DFT results

crystal; symmetry; method; surface energy [J/m^2]
(01-12) rhombohedral CsRb2Cu3(AsO4)2 surface; #166; DFT-r2SCAN; 0.35